Formula & System & Method & Remark & Result \\
\hline
am-Al$_{2}$O$_{3}$ with a surface F concentration of 7.2 at./nm² & I atom (bonded to Si, and to Al of the surface) of intact adsorbed SiH2I2, areal coverage of 0.90 per square nanometer & r2SCAN ΔSCF on r2SCAN+rVV10 geometries & not checked against measurements; one small patch, and a learned potential made the glass; the surface is metastable, as it has a lower form & core-level I 3d5/2 binding-energy shift (relative to I bonded to Si in gaseous SiH2I2) 0.46 eV; initial-state part of the I 3d5/2 shift (relative to I bonded to Si in gaseous SiH2I2) 1.35 eV; final-state (screening) part of the I 3d5/2 shift (relative to I bonded to Si in gaseous SiH2I2) -0.89 eV \\
S-doped InSb (F-43m, 9.0×10²⁰ cm⁻³, 6.25% of Sb sites substituted) & periodic impurity array (q = 0), undoped r2SCAN+rVV10 latt. params., w/o SOC & LAK on r2SCAN geometries & the same calculation in HSE06 missed its lab check; the mass is rough, as the band is strongly mixed; the sampled k-points may miss some valleys & optical effective mass of the electrons 0.231 m_e; unscreened plasma energy 2.32 eV \\